Simulation summary

compound	system	theory	remark	standard ΔG at 25 °C [kJ mol⁻¹]
aqueous conversion of [Ta(C6H4O2)2(OH)2]⁻ (distorted octahedral, singlet, ligand bound by 4 phenolic O) to [Ta(C6H4O2)(C6H5O2)(OH)3]⁻ (octahedral, singlet, ligand bound by 3 phenolic O, protonated at phenolic O)	balanced by liquid water; ligand, in any protonation state: catecholate	r2SCAN-D4/SMD//B3LYP-D4 with no outer waters	not checked against measurements	25.8
aqueous conversion of [Ce(C6H5O3)(H2O)6]²⁺ (dodecahedral, doublet, ligand bound by 1 carbonyl O and 1 phenolic O) to [Ce(C6H5O3)(H2O)7]²⁺ (capped square antiprismatic, doublet, ligand bound by 1 carbonyl O and 1 phenolic O)	balanced by liquid water; ligand, in any protonation state: maltolate	r2SCAN-D4/SMD//B3LYP-D4 with no outer waters	not checked against measurements; Ce's f orbital was held fixed, which can move it by several kJ/mol	2.5
aqueous conversion of [TiCl2(OH)(H2O)3] (octahedral, doublet) to [TiCl2(OH)(H2O)2] (trigonal bipyramidal, doublet)	water in the balanced reaction taken as liquid	ωB97M-V/SMD//B3LYP-D4 with no outer waters	not checked against measurements	14.2
the aqueous conversion of [Ta(C6H4O2)2(OH)(H2O)2] (pentagonal bipyramidal, singlet, ligand bound by 4 phenolic O) to [Ta(C6H4O2)(C6H5O2)(OH)2(H2O)] (octahedral, singlet, ligand bound by 3 phenolic O, protonated at phenolic O)	balanced by liquid water; ligand, in any protonation state: catecholate	LC-ωPBE-D3(BJ)/SMD//B3LYP-D4 with no outer waters	not checked against measurements	-6.8